Calculations on Nb in place of Hf at the 180° domain wall on (100) in polar orthorhombic (Pca21) HfO2 (with the tetragonal pattern kept and the polar layers in register, charge +1, defect at (0, 0, 0) of the non-polar parent's cell, one defect per 51 Å² of wall, wall moving with oxygen staying in its cation tetrahedron) with r2SCAN on r2SCAN+rVV10 geometries (remark: not checked against measurements; the fixed cell favours places midway through a step; depends on the cell's width; uncorrected for its images' field, which can attract the wall) yield an energy barrier for the DW to step through the point defect, easy direction of motion of 0.543 eV, a harder-direction activation barrier for a domain-wall step across the defect of 0.545 eV, a ΔE_barrier for the DW to pass the defect, overall, easier direction of 0.543 eV and an overall activation energy for the domain wall to cross the defect, harder direction of 0.545 eV.
Calculations on an O atom (neighbours Zn at 1.90 Å (which has 4 O), In at 2.02 Å (4 O), In at 2.18 Å (6 O); 2.43 Å from the defect) at interstitial H (charge 0; as H on metal; nearest metals Zn at 1.8 Å, In at 2.4 Å, Zn at 2.6 Å, In at 2.7 Å and Zn at 2.8 Å) in a-InGaZnO4 at a low density of 5.24 g/cm³ with LAK on r2SCAN geometries (remark: a learned potential made the glass; the structure isn't a minimum in HSE06; this form is never the stable one in HSE06) yield an A_iso(¹⁷O) of -30.8 MHz, a principal value of A(¹⁷O) with the smallest magnitude of -1.9 MHz, a ¹⁷O hyperfine coupling Ayy (intermediate-magnitude principal value) of -2.2 MHz and a largest-magnitude principal value of the ¹⁷O hyperfine tensor of -88.1 MHz.
Calculations on C on O's site in wurtzite ZnO [P63mc] (charge -1, spin 1/2, about C1 symmetry, nucleus: Zn with 1 C at 1.96 Å and 3 O at 1.98 to 2.03 Å, 1.96 Å from the atom with the most spin) with DFT-HSE06 yield an eQV_zz/h (⁶⁷Zn) of -16.6 MHz, an asymmetry parameter η of 0.45, a Voronoi atomic spin population ρ of 0.066 electrons, a s contribution to the site's PAW-sphere spin magnetisation of 0.018 electrons, an integrated p spin density inside the atomic PAW sphere of 0.025 electrons and a d contribution to the site's PAW-sphere spin magnetisation of 0.021 electrons.
Calculations on the gas-phase ion-pair formation e⁻ + Si(SiMe3)Cl2 → Si(SiMe3)Cl⁺ + Cl⁻ + e⁻ with CCSD(T)//ωB97X-D3(BJ) (remark: not checked against measurements) yield a thermochemical threshold at 0 K of 7.59 eV.
With HSE06 on r2SCAN geometries, we obtain for an O atom (neighbours Ga at 1.98 Å (which has 5 O), Zn at 1.99 Å (4 O), Zn at 2.03 Å (5 O), Zn at 2.04 Å (5 O); 2.45 Å from the defect) at interstitial H (charge 0; as H on metal; nearest metals Zn at 1.7 Å, Zn at 1.8 Å, Zn at 3.0 Å, Zn at 3.1 Å and Zn at 3.3 Å) in amorphous Ga-Zn oxide (Ga:Zn = 1:5) (remark: a learned potential made the glass; this form is never the stable one in HSE06) an atomic s spin population ρs in the PAW sphere of 0.004 electrons and a p component of the local spin magnetization in the PAW sphere of 0.107 electrons.
Calculations on Si(nPr)Cl3 adsorbed on bare β-Mo2N(001) (molecularly adsorbed at 0.69 per nm²) with r2SCAN+rVV10 (remark: the surface is metastable, as it has a lower form; at best metastable, as a reacted form is lower in r2SCAN+rVV10; a bond of the surface opens) yield a Bader net charge on the adsorbed molecule or its fragments of 0.03 e and a Φ(with adsorbate) − Φ(without adsorbate) of -0.06 eV.
With PBEsol + Boltzmann transport, we obtain for D019 Al3Y(0001) under a thin melt-quenched SiO2 layer (layer of 39 atoms per nm², mean of 2 samples, 137 Å² surface cell) (remark: the same calculation in r2SCAN missed its lab check on pure metals; a learned potential made the layer) a complement of the specularity parameter, 1 - p (0 for specular scattering) of 0.758 and a surface-scattering contribution to the resistivity–thickness product per surface, thick-film limit of 46.18 μΩ cm nm.
Calculations on a free-standing HfO2 slab (parent phase: monoclinic P21/c, orientation: (-111), cation layers: 5) (HCl adsorbed on both faces, 3 per 44 Å² on each) with r2SCAN+rVV10 (remark: not checked against measurements; sensitive to the arrangement of H) yield a magnitude of the vacuum-level offset between the two faces of 0.00 eV and an IE shift vs. bare film (from bulk Ev, avg. of both faces) of 1.43 eV.
Calculations on the gas-phase reaction e + PH2(SiH3) → PH(SiH3)⁺ + H + 2e with rearrangement of the fragment ion with r2SCAN-D4//ωB97X-D3(BJ) (remark: not checked against measurements) yield a thermochemical threshold at 0 K of 11.14 eV.
With CCSD(T)//PBE0-D3(BJ), we obtain for the gas-phase reaction YCp2(NHtBu) → YCp2 + NHtBu (remark: not checked against measurements; the program warned about an electronic state) an enthalpy of bond dissociation at 298 K of 393.4 kJ mol⁻¹.
With RPBE + transition-state theory with r2SCAN vibrations, we obtain for Al4Ca [I4/mmm] (0.2 atomic percent excess aluminum) (remark: the same calculation in r2SCAN missed its lab check on diffusion in compounds; a lower path may exist) an Arrhenius activation energy of the c-axis mass-transport diffusion coefficient of complete formula units (not a tracer coefficient) at 300 °C of 4.90 eV, a common logarithm of the c-axis net-transport diffusivity (not the tracer value) of whole formula units in cm²/s at 100 °C of -59.6, a common logarithm of the c-axis net-transport diffusivity (not the tracer value) of whole formula units in cm²/s at 300 °C of -36.5 and a common logarithm of the c-axis net-transport diffusivity (not the tracer value) of whole formula units in cm²/s at 400 °C of -30.1.
With PBEsol on r2SCAN geometries, we obtain for interstitial W in amorphous Ti38B25N37 (initial guess: largest voids, structure relaxed, mean across sites) (remark: the same calculation in r2SCAN missed its lab check; a learned potential made the glass; the glass settled further at some sites; single hops understate the barrier to diffusion) a single-hop diffusion barrier, easiest hop of 2.51 eV and an E_sol at the TS of the minimum-barrier hop (vs. bulk W) of 2.82 eV.
With HISS, we obtain for Rh on Zr's site in monoclinic ZrO2 [P21/c] (net spin 2 μB at charge +1 and 1 μB at charge 0) (remark: the host also self-traps holes; such values missed their lab check) a vertical emission energy for radiative capture of a hole by the defect in charge state 0 of 0.32 eV and an E_abs for hole photoemission to the valence band from q = +1 (vertical) of 2.24 eV.
With optB88-vdW//r2SCAN+rVV10, we obtain for the reaction [C4H9S]* + HfCl4 → Cl* + [C4H9S]HfCl3* at a full inhibitor layer of butanethiol (bound by BuSH + OH* → C4H9S* + H2O; 3.1 per nm²), less one molecule per cell, on OH-terminated amorphous Ta2O5 (4.7 OH nm⁻²) (A = 1.27 nm² per cell) (remark: not checked against measurements; an unconfirmed saddle; one patch of a glass that a learned potential made; the slab has a lower form) a TS energy relative to separated reactants of -1.13 eV and a ΔE‡ (from the adsorbed state) of 0.70 eV.
With ωB97M-V//r2SCAN+rVV10, we obtain for the ligand transfer F* + Hhfac → hfac* + HF, which hands hfac to a top Si atom (originally bonded to 3 O and 1 F) on amorphous SiO2 with 4.1 F per nm² (1.45 nm² cell) (remark: r2SCAN+rVV10 missed its lab check on barriers; a lower path may exist; one patch of a glass that a learned potential made) a ΔE‡ relative to the adsorbed state of 1.63 eV, a TS energy relative to separated reactants of 0.95 eV, an Ea,rev (from the adsorbed products) of 0.59 eV and an overall activation barrier including product desorption (maximum energy increase from any state to a subsequent one) of 1.63 eV.
With r2SCAN+rVV10, we obtain for monoclinic (P21/c) Hf0.5Zr0.5O2 with Ti on 12.5% of the cation sites (clamped to the polar phase's (001) plane at 0% biaxial strain, in its own lowest orientation, one quasi-random Hf14Zr14Ti4O64 cell) (remark: not checked against measurements) a minimum pseudocubic lattice parameter of 4.996 Å, an intermediate pseudocubic lattice constant of 5.223 Å and a longest cell edge in the pseudocubic setting of 5.236 Å.
Calculations on a full inhibitor layer of pivalic acid (bound by tBuCOOH → C5H9O* + O* + ½ H2) on Mo (110), bare (lateral cell area 1.54 nm², 2.6 molecules per square nanometre) with r2SCAN+rVV10 (remark: the first product reacted further) yield a work function Φ of 3.79 eV.
With ωB97M-V//ωB97X-D3(BJ), we obtain for gaseous Mo(NtBu)2(OH) (name: bis(tert-butylimido)(hydroxo)molybdenum) (remark: not checked against measurements) a vertical ionisation energy (VIE) of 7.55 eV, an IE_ad of 7.10 eV, a vertical electron affinity (VEA) of 1.22 eV, an adiabatic electron affinity (EA_a) of 1.43 eV and a vertical detachment energy of the anion of 1.46 eV.
With r2SCAN+rVV10, we obtain for the reaction NH3(g) + CH3* → NH2* + CH4(g) (exchange with a surface group; the molecule's H atom bonds to the surface group's C atom, and the rest of the molecule stays on the surface) at a surface B atom next to Ga on otherwise H-covered GaN(0001) (H on three top atoms in four, a neighbouring Ga bears H, 1.05 nm² cell) a d(H–C) at the TS (bond formed) of 1.29 Å, a d(N–H) at the TS (bond cleaved) of 1.47 Å, a d(B–C) at the TS (bond cleaved) of 2.11 Å and a lower bound on the TS imaginary frequency of 1138 1/cm.
With r2SCAN+rVV10, we obtain for the reaction Ru(tmm)(CO)3 → Ru(tmm)(CO)2* + CO (Ru(tmm)(CO)3 = tricarbonyl(trimethylenemethane)ruthenium) at a full inhibitor layer of (dimethylamino)trimethylsilane (bound by SiMe3(NMe2) + H* → SiC3H9* + C2H7N; 2.7 per nm²), less one molecule per cell, on OH-terminated amorphous Al2O3 (7.2 OH nm⁻²) (A = 1.11 nm² per cell) (remark: one patch of a glass that a learned potential made; the slab has a lower form) a length of the reacting Ru–O bond in the transition-state structure of 2.71 Å and a length of the reacting Ru–C bond in the transition-state structure of 2.89 Å.
With ωB97X-D3(BJ), we obtain for the WO(C2H5)Cl3···Zn(C2H5)Cl product complex formed by gas-phase ligand exchange between WOCl4 and Zn(C2H5)2 (calculated as a singlet) an entropy with respect to the infinitely separated reactants (298 K, 1 bar) of -176.7 J/(mol K), a Cl–Zn bond length for the shorter additional bond between the two reactants of 2.44 Å, a Mayer bond order of the shorter additional Cl-Zn bond between the two reactants of 0.38, a chlorine–zinc interatomic distance (longer additional reactant–reactant bond) of 2.59 Å, a Cl-Zn Mayer bond index for the longer of the additional bonds between the reactant fragments of 0.25 and a Hirshfeld partial charge summed over the first reactant's atoms of -0.18 e.
With r2SCAN + Boltzmann transport with a constant mean free path, we obtain for CaPd2Si2 [I4/mmm] (r2SCAN-optimized geometry) (remark: this method missed its lab check; the bands' parts of the mean Hall coefficient nearly cancel, so unequal scattering could change even its sign) an apparent carrier concentration from the magnitude of the mean Hall coefficient at 295 K of 13.2 ×10²² cm⁻³ and a Hall mobility per nm of mean free path at 295 K of 0.427 cm² V⁻¹ s⁻¹.
Calculations on a surface Ti atom (bonded to 2 H and 8 Si, and to Si of the adsorbate; 0.1 Å above the adsorbate-free surface's top heavy atom) beside reacted trisilylamine (split into H8NSi3 (on Si and Ti) and H (on Si and Ti)) on clean C54-TiSi2(001) (coverage 0.64 × 10¹⁴ cm⁻²) with r2SCAN+rVV10 (remark: the thin slab distorts; the surface is metastable, as it has a lower form; other products may be lower) yield a min. Ti-H bond distance of 1.94 Å, a longest Ti–H bond of 2.00 Å, a min. Ti-Si bond distance of 2.56 Å, a longest Ti–Si bond of 2.92 Å and a titanium–silicon bond distance to the adsorbate of 2.72 Å.
Calculations on Ru migration by the vacancy mechanism in Rh [Fm-3m] (path: the lowest for long-range travel, on Rh's site, paired with a vacancy of Rh) with DFT-r2SCAN (remark: a rival form or path lies close; the same calculation in PBEsol missed its lab check) yield a lowest principal value of the migration dipole tensor, P_saddle − ⟨P_ground⟩ with the ground state averaged over its orientations (positive when it dilates the lattice) of 1.3 eV, a middle eigenvalue of ΔP = P_saddle − ⟨P_ground state⟩, with ⟨ ⟩ the average over orientations (positive for lattice expansion) of 3.7 eV and a ΔP_max, largest principal elastic dipole of the transition state after subtracting the orientation-averaged ground-state dipole (positive for dilatation of the crystal) of 14.9 eV.
Calculations on wurtzite GaN with B on 16.7% of the cation sites ((0001) film at 0% biaxial strain, one quasi-random Ga40B8N48 cell, single domain) with DFT-PBEsol (remark: not checked against measurements) yield a stiffness tensor element c11 of 387 GPa, a stiffness tensor element c12 of 136 GPa, a stiffness tensor element c13 of 97 GPa, a stiffness tensor element c33 of 354 GPa and a stiffness tensor element c44 of 103 GPa.
With optB88-vdW//rev-vdW-DF2, we obtain for the reaction H2O* + O* → 2 OH* on Ni/Si-terminated NiSi(010) (axes b < a < c) (remark: not checked against measurements) a reaction energy for separately adsorbed reactants and products of -0.57 eV.
With scalar-relativistic CCSD(T), we obtain for an isolated neutral Li–Au atom pair (lowest potential curve found, separated-atom asymptote set to zero) (remark: not checked against measurements) an energy relative to the separated atoms at R = 0.4 Å of 744.1 eV, an energy relative to the separated atoms at R = 0.45 Å of 533.3 eV, an energy relative to the separated atoms at R = 0.5 Å of 390.1 eV, an energy relative to the separated atoms at R = 0.6 Å of 220.7 eV, an energy relative to the separated atoms at R = 0.7 Å of 131.8 eV and an energy relative to the separated atoms at R = 0.8 Å of 81.17 eV.
With rev-vdW-DF2 on r2SCAN+rVV10 geometries, we obtain for one Xe atom in hydrogenated amorphous silicon carbonitride (SiCN:H) with 21% H (modelled as Si46N32C26H28) (remark: not checked against measurements; the glass is a bond-switching model; in some cells counted from a lower form of the glass) a solution energy E_sol at the lowest-energy site (gas-phase reference, negative = bound, median over 5 simulation cells) of -0.15 eV.
With RPBE ΔSCF on r2SCAN+rVV10 geometries, we obtain for a C atom (in C4H8O; bonded to 2 H and 2 C; one of 2 alike) of reacted butanal (turned into C4H9O2 (with OH from the slab, on Ti)) on fully oxygen-covered TiN(111), with the O adatoms extending the N sublattice and a third of them carrying H (coverage 1.08 × 10¹⁴ cm⁻²) (remark: not checked against measurements; an idealized termination; other products may be lower; the hole is probably overscreened in this small cell) a core-level C 1s binding-energy shift (relative to C bonded to 2 H and 2 C in gaseous butanal, 1.52 and 1.52 Å from its heavy neighbours, after adding the adsorbate-free surface's work function) of -2.31 eV.
Calculations on a palladium substitutional on germanium (Pd_Ge) in rhombohedral GeTe with DD-RSH-CAM (remark: this charge state isn't settled) yield a d_min(Pd–Te), q = -1 of 2.76 Å, a displacement of Pd from the lattice site in charge state -1 of 0.10 Å, a d_min(Pd–Te), q = -2 of 2.80 Å and a displacement of Pd from the lattice site in charge state -2 of 0.12 Å.
Calculations on the gas-phase reaction Mg(Me-amd)2 → Mg(Me-amd) + Me-amd (Me-amd: N,N'-dimethylacetamidinato) with ωB97M-V//PBE0-D3(BJ) (remark: not checked against measurements) yield an enthalpy of bond dissociation at 298 K of 436.7 kJ mol⁻¹, a ΔG_rxn at 298 K and 1 bar of 379 kJ mol⁻¹, a ΔG_rxn at 500 K and 1 bar of 337 kJ mol⁻¹ and a ΔG_rxn at 700 K and 1 bar of 296 kJ mol⁻¹.
With transition-state theory on optB88-vdW//r2SCAN+rVV10, we obtain for the reaction [C4H10O3P]H* + Hf(OtBu)4 → [C4H10O3P]Hf(OtBu)3* + tBuOH (Hf(OtBu)4 = tetrakis(tert-butoxo)hafnium) at a full inhibitor layer of butylphosphonic acid (bound by BuPO3H2 → PC4H10O3* + ½ H2; 5.7 per nm²) on Ru (0001), bare (in-plane cell area 1.57 nm², pressure of the gas 10 Pa) (remark: not checked against measurements; from a constrained structure, not a true saddle; its electronic state is in doubt; the final products' energy is unknown; the reference layer relaxed to a lower form; with estimated vibrations) a log10 of the site-normalised net rate (s⁻¹) at 150 °C, parallel reactions not considered of -49.8, a log10 of the site-normalised net rate (s⁻¹) at 250 °C, parallel reactions not considered of -41.3 and a log10 of the site-normalised net rate (s⁻¹) at 350 °C, parallel reactions not considered of -35.5.